layer of CH3 adsorbed on the silicon-terminated (021) face of C49-TiSi2 (indexed with a < c < b), 1.36 nm² cell by rev-vdW-DF2 → work function (0.7 per nm²) 4.70 eV, mean Bader charge per adsorbate (0.7 per nm²) -0.67 e, work function (3.7 per nm²) 3.97 eV, mean Bader charge per adsorbate (3.7 per nm²) -0.67 e, work function (5.2 per nm²) 3.75 eV, mean Bader charge per adsorbate (5.2 per nm²) -0.68 e
Cl-covered cubic TaN(100) at a coverage of 15.6 Cl atoms/nm², starting from the clean surface, 0.77 nm² cell by RPBE//r²SCAN+rVV10 (remark: a rebuilt layer, which a real surface needn't reach; r2SCAN+rVV10's magnetism here may be an artefact; the slab may be too thin; the starting surface has a lower form) → work function 5.68 eV, change in work function from the unmodified surface 2.74 eV
ruthenium monosilicide (space group Pm-3m), suspended (100)-oriented film, 1.9 nm in thickness,, 13 atomic layers, both faces Si-terminated by PBEsol on rescaled r²SCAN geometries (remark: this method missed its lab check on elements' work functions) → work function 5.43 eV
overlayer of CO on Si-terminated TiSi(210) (b < c < a setting), 0.97 nm² cell by rev-vdW-DF2 (remark: a forced packing, past saturation) → work function (14.4 per nm²) 6.19 eV, mean Bader charge per adsorbate (14.4 per nm²) -0.39 e
nickel monosilicide (space group Pnma), suspended (100)-oriented film, 0.77 nm in thickness,, 12 atomic layers, both faces Si-terminated and cut 0.87 Å above the next Ni layer, with 5.4 N atoms/nm² adsorbed in an ordered layer on the top face by PBEsol on rescaled r²SCAN geometries (remark: this method missed its lab check on elements' work functions; partly reconstructed from the ideal cut) → work function (mean of the top and bottom faces) 4.93 eV
Al (space group Fm-3m), free-standing 0.46 nm thick (111) film, 2 atomic layers by PBEsol on rescaled r²SCAN geometries (remark: this method missed its lab check on elements' work functions) → work function 4.22 eV
molybdenum (space group Im-3m), suspended (100)-oriented film, 1.73 nm in thickness,, 11 atomic layers by RPBE on rescaled r²SCAN geometries (remark: this method missed its lab check on elements' work functions) → work function 3.66 eV
Ru (space group P63/mmc), free-standing 0.23 nm thick (10-10) film, 2 atomic layers, both faces Ru-terminated and cut 0.78 Å above the next layer by DFT (r2SCAN) (remark: this method missed its lab check on elements' work functions; the relaxation wasn't fully converged; magnetic here, unlike the bulk, perhaps spuriously) → work function 4.98 eV